Simulation summary

crystal & system & method & remark & result \\
\hline
Sc(CH$_3$CH(CH$_2$)CH$_3$)I2/Al$_3$Sc(111) (Al/Sc-terminated) & - & rev-vdW-DF2 & this method missed its lab check & formation energy (against Sc(s), CH4(g), HI(g) and H2(g)) -3.25 eV \\
anatase TiO$_2$(101) covered with 10.3 F per nm² & top Ti atom (originally bonded to 4 O and 2 F) carrying 4 Cl (the surface has 4 F fewer), 1.16 nm^2 surface supercell & r²SCAN+rVV10 & a state may be metastable & Bader charge of the Ti atom 2.14 e; total Bader charge of the ligands -2.21 e; outward displacement of the Ti atom 2.08 Å; length of the Ti atom's shortest bond to the surface 1.80 Å; number of the Ti atom's remaining bonds to the surface 1 \\
hydroxylated w-ZnO(0001) with 5.6 bridging OH nm⁻² & full inhibitor layer of aniline (bound by aniline + OH* → C6H6N* + H2O), grafting density 4.9 molecules/nm², 1.44 nm² simulation cell & r²SCAN+rVV10 & this method missed its lab check on layers' densities and losses; the full layer is unfavourable at 200 °C and 100 Pa & mean reaction energy per molecule 0.07 eV; reaction energy of putting back the most weakly held molecule 0.47 eV \\
amorphous SiO$_2$ with 4.1×10¹⁴ OH/cm² & MoOCl4 adsorbed, surface cell area 1.45 nm², p = 10 Pa & transition-state theory on ωB97M-V//r²SCAN+rVV10 & not checked against measurements; one patch of a glass that a learned potential made; the slab has a lower form & log10 of the equilibrium fractional coverage by the intact molecule, ignoring reactions (250 °C) -4.7 \\